DFT results

Co-Pd-Pt compound CoPd2Pt (P2/m, no. 10) by EAM (force field) => shear modulus (Hill average) 71.40 GPa, Young's modulus (Hill average) 195.3 GPa, Poisson's ratio (Hill average) 0.367, longitudinal speed of sound in a polycrystal 4.934 km/s, transverse speed of sound in a polycrystal 2.258 km/s, elastic Debye temperature 315.6 K
sodium bismuth selenide (Na3BiSe4) (I-43m, no. 217) by PET-OMAD-S (machine-learned potential) => shear modulus (Hill average) 7.18 GPa, Young's modulus (Hill average) 19.49 GPa, elastic constant C11 34.45 GPa, elastic constant C12 16.80 GPa, elastic constant C44 6.26 GPa, Poisson's ratio (Hill average) 0.357
Al7P6As (Cm) by GFN1-xTB (tight binding) => shear modulus (Hill average) 36.62 GPa, Young's modulus (Hill average) 93.46 GPa, Poisson's ratio (Hill average) 0.276, Vickers hardness (empirical estimate) 5.529 GPa, longitudinal speed of sound in a polycrystal 6.903 km/s, transverse speed of sound in a polycrystal 3.839 km/s
CsCl-type TaMo by MACE-MPA-0 (machine-learned potential) => shear modulus (Hill average) 77.36 GPa, Young's modulus (Hill average) 211.9 GPa, elastic constant C11 467.6 GPa, elastic constant C12 172.9 GPa, elastic constant C44 48.74 GPa, Poisson's ratio (Hill average) 0.370
Fe-Pt-Ni compound Fe2Pt3Ni3 (P4mm, no. 99) by MACE-MPA-0 (machine-learned potential) => shear modulus (Hill average) 97.03 GPa, Young's modulus (Hill average) 254.4 GPa, elastic constant C11 318.5 GPa, elastic constant C12 171.4 GPa, elastic constant C13 182.7 GPa, elastic constant C33 307.1 GPa
HgZn5S3Se3 (P3m1, no. 156) by Stillinger-Weber (force field) => shear modulus (Hill average) 30.93 GPa, Young's modulus (Hill average) 81.70 GPa, elastic constant C11 114.4 GPa, elastic constant C12 54.28 GPa, elastic constant C13 53.51 GPa, elastic constant C33 132.8 GPa
CdSc2O4 (Fd-3m) by GGA-PBE => shear modulus (Hill average) 56.11 GPa, Young's modulus (Hill average) 148.5 GPa, elastic constant C11 189.8 GPa, elastic constant C12 115.0 GPa, elastic constant C44 73.69 GPa
ordered Ta1.5Nb1.5Zn2 (Amm2, no. 38) by MACE-MPA-0 (machine-learned potential) => shear modulus (Hill average) 46.06 GPa, Young's modulus (Hill average) 126.1 GPa, Poisson's ratio (Hill average) 0.369, longitudinal speed of sound in a polycrystal 4.541 km/s, transverse speed of sound in a polycrystal 2.070 km/s, elastic Debye temperature 271.6 K
HfSiN2 (P4/mmm) by PET-OMat-S (machine-learned potential) => shear modulus (Hill average) 65.00 GPa, Young's modulus (Hill average) 175.2 GPa, elastic constant C11 336.9 GPa, elastic constant C12 135.4 GPa, elastic constant C13 102.8 GPa, elastic constant C33 367.6 GPa
Cr3ZrCN3 (P3m1) by PET-OMat-S (machine-learned potential) => shear modulus (Hill average) 151.5 GPa, Young's modulus (Hill average) 376.8 GPa, elastic constant C11 376.4 GPa, elastic constant C12 95.41 GPa, elastic constant C13 181.3 GPa, elastic constant C33 658.6 GPa
Ga3P2Sb (I-4m2), on the lattice of Ga3As2Sb by GGA-PBEsol => shear modulus (Hill average) 38.68 GPa, Young's modulus (Hill average) 90.86 GPa, elastic constant C11 103.2 GPa, elastic constant C12 9.98 GPa, elastic constant C13 27.00 GPa, elastic constant C33 84.63 GPa
hafnium vanadium oxide (Hf3VO8) (Immm, no. 71) by PET-OMat-S (machine-learned potential) => shear modulus (Hill average) 97.62 GPa, Young's modulus (Hill average) 253.2 GPa, Poisson's ratio (Hill average) 0.297, longitudinal speed of sound in a polycrystal 6.437 km/s, transverse speed of sound in a polycrystal 3.461 km/s, elastic Debye temperature 500.7 K